Computed values

| crystal | space group | case | method | remark | result |
|---|---|---|---|---|---|
| trigonal rubidium copper indium fluoride (RbCuInF6) | P-31c | - | PBEsol+DMFT | - | largest long-lived d-shell local moment in the paramagnetic state 0.961 μ_B; max. d-shell μ_inst 0.981 μ_B |
| orthorhombic intermetallic FePd6Ni2 | Fmmm | - | PBEsol+DMFT | - | largest long-lived d-shell local moment in the paramagnetic state 2.989 μ_B; max. d-shell μ_inst 3.106 μ_B |
| Cr3Ge | Fm-3m | -1% biaxial strain in the (111) plane | PBEsol+DMFT | - | largest long-lived d-shell local moment in the paramagnetic state 0.574 μ_B; max. d-shell μ_inst 2.090 μ_B; effective mass enhancement 1.568 |
| monoclinic Br6HPd | C2/m | - | PBEsol+DMFT | - | largest long-lived d-shell local moment in the paramagnetic state 0.024 μ_B; max. d-shell μ_inst 0.990 μ_B; effective mass enhancement 1.004 |
| rhombohedral intermetallic ScHf2Fe9 | R-3m | -4.5% uniaxial deformation along [0001] | PBEsol+DMFT | - | largest long-lived d-shell local moment in the paramagnetic state 1.137 μ_B; max. d-shell μ_inst 2.043 μ_B; effective mass enhancement 2.205 |
| trigonal tin vanadium molybdenum selenide (Sn2VMo2Se10) | P-3m1 | - | PBEsol+DMFT | - | largest long-lived d-shell local moment in the paramagnetic state 1.283 μ_B; max. d-shell μ_inst 2.122 μ_B; effective mass enhancement 1.967 |
| MnGeBr4 | C2/m | on the lattice of MnGeCl4 | PBEsol+DMFT | - | largest long-lived d-shell local moment in the paramagnetic state 4.842 μ_B; max. d-shell μ_inst 4.857 μ_B |
| trigonal NaTiS2 (sodium titanium disulfide) | P-3m1 | - | PBEsol+DMFT | - | largest long-lived d-shell local moment in the paramagnetic state 0.371 μ_B; max. d-shell μ_inst 1.537 μ_B; effective mass enhancement 1.410 |
| tetragonal intermetallic MnRhCoAl | P-42m | - | PBEsol+DMFT | - | largest long-lived d-shell local moment in the paramagnetic state 3.570 μ_B; max. d-shell μ_inst 3.732 μ_B |
| tetragonal titanium tantalum vanadium nitride (Ti2TaVN2) | P4mm | - | PBEsol+DMFT | - | largest long-lived d-shell local moment in the paramagnetic state 0.241 μ_B; max. d-shell μ_inst 1.833 μ_B; effective mass enhancement 1.218 |
| tetragonal yttrium cobalt carbide (YCoC) | P42/mmc | - | PBEsol+DMFT | - | largest long-lived d-shell local moment in the paramagnetic state 0.690 μ_B; max. d-shell μ_inst 1.548 μ_B; effective mass enhancement 2.302 |
| tetragonal potassium nickel bromide (K2NiBr4) | I4/mmm | - | PBEsol+DMFT | - | largest long-lived d-shell local moment in the paramagnetic state 1.885 μ_B; max. d-shell μ_inst 1.917 μ_B |
| orthorhombic ordered MnSe0.5Te0.5 | Pmmn | ε_biax = +1% in the (001) plane | PBEsol+DMFT | not the ground state | largest long-lived d-shell local moment in the paramagnetic state 4.431 μ_B; max. d-shell μ_inst 4.476 μ_B |
| rhombohedral intermetallic Co2Cu5Al | R-3m | +1.5% uniaxial deformation along [0001] | PBEsol+DMFT | - | largest long-lived d-shell local moment in the paramagnetic state 0.972 μ_B; max. d-shell μ_inst 1.650 μ_B; effective mass enhancement 2.581 |
| orthorhombic divanadium pentoxide | Pmmn | - | PBEsol+DMFT | - | largest long-lived d-shell local moment in the paramagnetic state 0.051 μ_B; max. d-shell μ_inst 1.463 μ_B |
| tetragonal intermetallic Co3PtNi2 | I41/amd | ε_biax = +1.2% in the (001) plane | PBEsol+DMFT | - | largest long-lived d-shell local moment in the paramagnetic state 1.188 μ_B; max. d-shell μ_inst 1.739 μ_B; effective mass enhancement 2.853 |